Computed values

A (111) surface slab of Co3 Ti1 (~8 Å thick, outermost Co replaced by Rh) was studied in DFT-PBEsol, where its density of states within about 0.2 eV of the Fermi level equals 1.224 states/eV per atom, its spin polarisation near the Fermi level equals -4.85 % and its largest spin moment on one atom equals 0.466 μB.
the (0001) Ag surface (space group R-3m) (4.7-Å-thick slab) was studied in revPBE (remark: doubtful), where its density of states within about 0.2 eV of the Fermi level equals 0.290 states/eV per atom.
Within DFT-PBEsol, the (1 0 1) Co1 Ir1 Si4 surface (space group P4/mmm) (12.8-Å-thick slab) is found to have a density of states within about 0.2 eV of the Fermi level of 0.346 states/eV per atom.
Within DFT-r2SCAN, the (0 1 0) Hf1 N3 Zr2 surface (space group Immm) (6.8-Å-thick slab) is found to have a density of states within about 0.2 eV of the Fermi level of 0.311 states/eV per atom.
Within DFT-r2SCAN, the (1 0 0) Au1 Cu1 Sn8 surface (space group C222) (10.0-Å-thick slab) is found to have a density of states within about 0.2 eV of the Fermi level of 0.427 states/eV per atom.
the (0 1 0) ordered W0.5Mo0.5 surface (space group Imma) (8.9-Å-thick slab) was studied in DFT-PBE (remark: doubtful), where its density of states within about 0.2 eV of the Fermi level equals 0.921 states/eV per atom.
Within DFT (LDA), a sheet of NbSe2 (space group P63/mmc) (5 layers) is found to have a density of states within about 0.2 eV of the Fermi level of 0.917 states/eV per atom.
Ag1 Au2 Pt3 (space group C2) was studied in DFT-PBEsol, where its density of states within about 0.2 eV of the Fermi level equals 0.747 states/eV per atom.
Within DFT-PBEsol, the (001) surface of rock-salt ThN (space group Fm-3m) (12.8 Å film) is found to have a density of states within about 0.2 eV of the Fermi level of 0.415 states/eV per atom.
Within DFT-PBE, D019 Ni3Sn (remark: doubtful) is found to have a density of states within about 0.2 eV of the Fermi level of 0.579 states/eV per atom.
Within DFT-PBEsol, the (11-20) surface of NbSiC2 (space group P3m1) (8.0 Å film) is found to have a density of states within about 0.2 eV of the Fermi level of 0.328 states/eV per atom.
A (110) surface slab of Ga1 Sb1 (~9 Å thick, outermost Sb replaced by N) was studied in DFT-PBE, where its density of states within about 0.2 eV of the Fermi level equals 0.633 states/eV per atom.
Within optB88-vdW, Mo1 Ni1 P2 (space group P63/mmc) is found to have a density of states within about 0.2 eV of the Fermi level of 0.311 states/eV per atom.
Within DFT-PBEsol, the (0 0 1) rutile VO2 surface (space group P42/mnm) (6.8-Å-thick slab) is found to have a density of states within about 0.2 eV of the Fermi level of 0.627 states/eV per atom.
Within DFT-PBE, the (1 0 0) Ge2 Mo1 Si2 W1 surface (space group C2/m) (8.1-Å-thick slab) is found to have a density of states within about 0.2 eV of the Fermi level of 0.667 states/eV per atom.
Within DFT (LDA), an ultrathin sheet of Co1 Fe1 O4 (space group P2/m) (number of layers: 2) is found to have a density of states within about 0.2 eV of the Fermi level of 0.686 states/eV per atom, a spin polarisation near the Fermi level of -75.72 % and a largest spin moment on one atom of 1.809 μB.